{"compound": "amorphous GaZnO_x (Ga/Zn = 5/1)", "system": "O atom (bonded to 4 Ga at 1.88 to 2.14 Å), defect-free, quenched sample 7", "method": "HSE06 on r2SCAN geometries", "remark": "such values missed their lab check; a learned potential made the glass", "quadrupole coupling C_Q of ¹⁷O [MHz]": -1.89}
{"compound": "amorphous phase of In-Ga-Zn-O with 1:4:1 cation stoichiometry", "system": "O atom (bonded to 1 In, 1 Ga and 2 Zn; 3.48 Å from the defect) at interstitial H (charge -1; as a hydroxyl; nearest metals Ga at 2.3 Å, Zn at 2.6 Å, Ga at 2.6 Å, In at 2.8 Å and Zn at 2.9 Å)", "method": "r²SCAN", "remark": "such values missed their lab check; a learned potential made the glass; metals trap two of the electrons, and in HSE06 such forms are almost never as stable as charge +1; includes a lasting rearrangement of the glass", "quadrupole coupling C_Q of ¹⁷O [MHz]": 1.98, "field-gradient asymmetry η": 0.80}
{"compound": "amorphous InGaO_x (In/Ga = 1/2)", "system": "O atom (bonded to 2 Ga; 3.37 Å from the defect) at an O vacancy (charge 0; the missing O was bonded to 3 Ga; nearest metals Ga at 1.5 Å, Ga at 1.5 Å, Ga at 2.4 Å, Ga at 3.0 Å and Ga at 3.0 Å)", "method": "LAK on r2SCAN geometries", "remark": "such values missed their lab check; a learned potential made the glass", "quadrupole coupling C_Q of ¹⁷O [MHz]": -6.22}
{"compound": "amorphous phase of In-Ga-Zn-O with 10:1:1 cation stoichiometry", "system": "O atom (bonded to 3 In and 1 Zn at 1.99 to 2.18 Å), defect-free, quenched sample 7", "method": "r²SCAN", "remark": "such values missed their lab check; a learned potential made the glass", "quadrupole coupling C_Q of ¹⁷O [MHz]": 1.51, "field-gradient asymmetry η": 0.47}
{"compound": "amorphous InGaO_x (In/Ga = 2/1)", "system": "O atom (neighbours Ga at 1.90 Å (which has 5 O), In at 2.10 Å (4 O), In at 2.25 Å (6 O); 2.46 Å from the defect) at an O vacancy with one H 4.1 Å away (charge -1; as H on metal; the missing O was bonded to 1 In and 2 Ga; the metals nearest to the vacant site are In at 1.6 Å, In at 1.6 Å, In at 2.9 Å, In at 3.2 Å and Ga at 3.5 Å)", "method": "HSE06 on r2SCAN geometries", "remark": "such values missed their lab check; a learned potential made the glass; metals trap two of the electrons, and in HSE06 such forms are almost never as stable as charge +1", "quadrupole coupling C_Q of ¹⁷O [MHz]": 4.27, "field-gradient asymmetry η": 0.61}
{"compound": "amorphous phase of In-Ga-Zn-O with 2:1:3 cation stoichiometry", "system": "O atom (bonded to 2 In and 2 Zn; 3.63 Å from the defect) at an O vacancy (charge 0; the missing O was bonded to 3 In and 1 Zn; nearest metals In at 1.7 Å, Zn at 1.9 Å, In at 2.5 Å, In at 2.6 Å and In at 3.2 Å)", "method": "LAK on r2SCAN geometries", "remark": "such values missed their lab check; a learned potential made the glass; includes a lasting rearrangement of the glass", "quadrupole coupling C_Q of ¹⁷O [MHz]": -2.81}
{"compound": "amorphous InGaO_x (In/Ga = 3/1)", "system": "O atom (bonded to 2 In and 1 Ga at 1.82 to 2.14 Å), defect-free, quenched sample 5", "method": "r²SCAN", "remark": "such values missed their lab check; a learned potential made the glass", "quadrupole coupling C_Q of ¹⁷O [MHz]": 3.95, "field-gradient asymmetry η": 0.65}
{"compound": "amorphous phase of In-Ga-Zn-O with 2:1:2 cation stoichiometry", "system": "O atom (bonded to 2 In and 1 Ga at 1.87 to 2.09 Å), defect-free, quenched sample 7", "method": "r²SCAN", "remark": "such values missed their lab check; a learned potential made the glass", "quadrupole coupling C_Q of ¹⁷O [MHz]": 5.06, "field-gradient asymmetry η": 0.17}
{"compound": "amorphous GaZnO_x (Ga/Zn = 1/1)", "system": "O atom (bonded to 2 Ga and 2 Zn at 1.90 to 2.00 Å), defect-free, quenched sample 4", "method": "HSE06 on r2SCAN geometries", "remark": "such values missed their lab check; a learned potential made the glass", "quadrupole coupling C_Q of ¹⁷O [MHz]": 1.68}
{"compound": "amorphous In-Zn oxide (In:Zn = 1:2)", "system": "O atom (bonded to 2 In and 2 Zn; 3.15 Å from the defect) at interstitial H (charge -1; as a hydroxyl; nearest metals Zn at 2.3 Å, In at 2.4 Å, Zn at 2.5 Å, Zn at 2.6 Å and In at 3.1 Å)", "method": "LAK on r2SCAN geometries", "remark": "such values missed their lab check; a learned potential made the glass; it may ionize in a larger cell; metals trap two of the electrons, and in HSE06 such forms are almost never as stable as charge +1; includes a lasting rearrangement of the glass; the sign means little, as η is near 1", "quadrupole coupling C_Q of ¹⁷O [MHz]": 2.12}
{"compound": "amorphous GaZnO_x (Ga/Zn = 1/2)", "system": "O atom (bonded to 1 Ga and 3 Zn at 1.84 to 2.14 Å), defect-free, quenched sample 4", "method": "HSE06 on r2SCAN geometries", "remark": "such values missed their lab check; a learned potential made the glass", "quadrupole coupling C_Q of ¹⁷O [MHz]": -1.63}
{"compound": "amorphous In-Zn oxide (In:Zn = 5:1)", "system": "O atom (bonded to 4 In at 2.13 to 2.23 Å) (the lower in coupling of 2 such), defect-free, quenched sample 3", "method": "HSE06 on r2SCAN geometries", "remark": "such values missed their lab check; a learned potential made the glass; the sign means little, as η is near 1", "quadrupole coupling C_Q of ¹⁷O [MHz]": -1.92}
{"compound": "amorphous InGaO_x (In/Ga = 1/1)", "system": "O atom (bonded to 1 In and 2 Ga; 3.38 Å from the defect) at an O vacancy with one H 2.1 Å away (charge -1; as H on metal; the missing O was bonded to 3 Ga; the metals nearest to the vacant site are Ga at 1.7 Å, In at 1.7 Å, Ga at 2.7 Å, Ga at 3.3 Å and Ga at 3.4 Å)", "method": "HSE06 on r2SCAN geometries", "remark": "such values missed their lab check; a learned potential made the glass; metals trap two of the electrons, and in HSE06 such forms are almost never as stable as charge +1; includes a lasting rearrangement of the glass", "quadrupole coupling C_Q of ¹⁷O [MHz]": 5.84}
{"compound": "amorphous In-Ga-Zn oxide (In:Ga:Zn = 5:1:6)", "system": "O atom (bonded to 2 In and 2 Ga at 1.87 to 2.40 Å), defect-free, quenched sample 6", "method": "r²SCAN", "remark": "such values missed their lab check; a learned potential made the glass", "quadrupole coupling C_Q of ¹⁷O [MHz]": 3.03, "field-gradient asymmetry η": 0.21}
{"compound": "amorphous phase of In-Ga-Zn-O with 3:1:1 cation stoichiometry", "system": "O atom (bonded to 2 In and 2 Zn; to 2 In and 3 Zn without the defect; 3.54 Å from the defect) at interstitial H (charge +1; as a hydroxyl; nearest metals In at 2.4 Å, Zn at 2.5 Å, Zn at 2.6 Å, In at 2.6 Å and In at 2.6 Å)", "method": "r²SCAN", "remark": "such values missed their lab check; a learned potential made the glass", "quadrupole coupling C_Q of ¹⁷O [MHz]": 1.62, "field-gradient asymmetry η": 0.86}
{"compound": "a-InGaZnO4 (cooling rate 3 K/ps)", "system": "O atom (bonded to 1 In, 1 Ga and 1 Zn; 2.54 Å from the defect) at interstitial H (charge +1; as a hydroxyl; nearest metals Ga at 2.2 Å, Zn at 2.4 Å, Zn at 2.4 Å, Zn at 2.5 Å and In at 2.7 Å)", "method": "r²SCAN", "remark": "such values missed their lab check; a learned potential made the glass", "quadrupole coupling C_Q of ¹⁷O [MHz]": 4.43, "field-gradient asymmetry η": 0.10}
{"compound": "amorphous phase of In-Ga-Zn-O with 3:2:1 cation stoichiometry", "system": "O atom (bonded to 2 In and 1 Zn at 1.94 to 2.08 Å), defect-free, quenched sample 4", "method": "r²SCAN", "remark": "such values missed their lab check; a learned potential made the glass", "quadrupole coupling C_Q of ¹⁷O [MHz]": 5.80, "field-gradient asymmetry η": 0.17}
{"compound": "amorphous In-Ga-Zn oxide (In:Ga:Zn = 2:3:1)", "system": "O atom (of a hydroxyl; neighbours Ga at 2.01 Å (which has 5 O), In at 2.18 Å (6 O), In at 2.38 Å (6 O); H at 0.972 Å; 0.97 Å from the defect) at interstitial H (charge +1; as a hydroxyl; nearest metals Ga at 2.5 Å, In at 2.6 Å, In at 2.8 Å, In at 2.8 Å and In at 3.1 Å)", "method": "HSE06 on r2SCAN geometries", "remark": "such values missed their lab check; a learned potential made the glass; the sign means little, as η is near 1", "quadrupole coupling C_Q of ¹⁷O [MHz]": -6.17, "field-gradient asymmetry η": 0.96}
{"compound": "amorphous In2O3", "system": "O atom (bonded to 4 In; 3.78 Å from the defect) at interstitial H (charge -1; as a hydroxyl; nearest metals In at 2.5 Å, In at 2.6 Å, In at 2.7 Å, In at 2.9 Å and In at 3.0 Å)", "method": "LAK on r2SCAN geometries", "remark": "such values missed their lab check; a learned potential made the glass; it may ionize in a larger cell; metals trap two of the electrons, and in HSE06 such forms are almost never as stable as charge +1", "quadrupole coupling C_Q of ¹⁷O [MHz]": 2.13}
{"compound": "amorphous InZnO_x (In/Zn = 1/3)", "system": "O atom (bonded to 2 In and 2 Zn; 3.85 Å from the defect) at an O vacancy (charge +2; the missing O was bonded to 3 In and 1 Zn; nearest metals In at 2.0 Å, Zn at 2.3 Å, In at 2.4 Å, In at 2.7 Å and In at 3.5 Å)", "method": "r²SCAN", "remark": "such values missed their lab check; a learned potential made the glass; includes a lasting rearrangement of the glass", "quadrupole coupling C_Q of ¹⁷O [MHz]": 1.61, "field-gradient asymmetry η": 0.71}
{"compound": "amorphous GaZnO_x (Ga/Zn = 2/1)", "system": "O atom (bonded to 2 Ga and 1 Zn; 3.32 Å from the defect) at an O vacancy holding two H (charge +2; as one H on metal and a hydroxyl; the missing O was bonded to 2 Ga and 2 Zn; nearest metals Ga at 1.7 Å, Ga at 2.3 Å, Zn at 2.4 Å, Zn at 2.5 Å and Ga at 3.5 Å)", "method": "HSE06 on r2SCAN geometries", "remark": "such values missed their lab check; a learned potential made the glass", "quadrupole coupling C_Q of ¹⁷O [MHz]": 5.81}
{"compound": "amorphous In-Ga-Zn oxide (In:Ga:Zn = 3:1:2)", "system": "O atom (bonded to 1 In, 1 Ga and 2 Zn; 3.76 Å from the defect) at interstitial H (charge -1; as a hydroxyl; nearest metals In at 2.5 Å, In at 2.6 Å, Zn at 2.6 Å, Zn at 2.7 Å and Zn at 2.7 Å)", "method": "LAK on r2SCAN geometries", "remark": "such values missed their lab check; a learned potential made the glass; metals trap two of the electrons, and in HSE06 such forms are almost never as stable as charge +1; includes a lasting rearrangement of the glass", "quadrupole coupling C_Q of ¹⁷O [MHz]": -3.81}
{"compound": "amorphous InZnO_x (In/Zn = 1/5)", "system": "O atom (bonded to 1 In and 2 Zn; to 1 In and 3 Zn without the defect; 1.47 Å from the defect) at interstitial H (charge +1; as a hydroxyl; nearest metals Zn at 2.3 Å, Zn at 2.3 Å, Zn at 2.6 Å, Zn at 2.6 Å and Zn at 2.7 Å)", "method": "LAK on r2SCAN geometries", "remark": "such values missed their lab check; a learned potential made the glass", "quadrupole coupling C_Q of ¹⁷O [MHz]": 2.06}
{"compound": "amorphous phase of In-Ga-Zn-O with 1:3:6 cation stoichiometry", "system": "O atom (bonded to 4 Zn; 3.98 Å from the defect) at an O vacancy holding one H (charge +1; as H on metal; the missing O was bonded to 1 Ga and 2 Zn; nearest metals Zn at 1.8 Å, Ga at 1.8 Å, Ga at 2.8 Å, Zn at 2.9 Å and Zn at 3.4 Å)", "method": "LAK on r2SCAN geometries", "remark": "such values missed their lab check; a learned potential made the glass", "quadrupole coupling C_Q of ¹⁷O [MHz]": 2.80}